## ferroelectric orthorhombic HfO<sub>2</sub>, complex of a F-on-O substitution and a Sr-on-Hf substitution (F<sub>O</sub>–Sr<sub>Hf</sub>), charge 0, spin 1/2, on the O site with 3 Hf at a mean 2.10 Å, about C1 symmetry, nucleus: Sr with 7 O at 2.31 to 3.04 Å and 1 F at 2.44 Å, part of the defect, 2.33 Å from the atom with the most spin
HSE06 results
remark: this charge is never the stable one; the electron may be partly the host's own; the isotropic part lacks core polarization
isotropic ⁸⁷Sr hyperfine coupling a: -19.1 MHz
axial ⁸⁷Sr hyperfine coupling b (A∥ = a + 2b): -7.06 MHz

## tetragonal TiSrO<sub>3</sub> [I4/mcm], Zn-on-Ti substitution (Zn<sub>Ti</sub>), charge -1, spin 1/2, about C1 symmetry, nucleus: Sr with 12 O at 2.51 to 2.97 Å, 2.51 Å from the atom with the most spin
HSE06 results
remark: this charge is never the stable one; some of the distortion may be the host's own; the isotropic part lacks core polarization
isotropic ⁸⁷Sr hyperfine coupling a: 4.83 MHz
axial ⁸⁷Sr hyperfine coupling b (A∥ = a + 2b): -0.35 MHz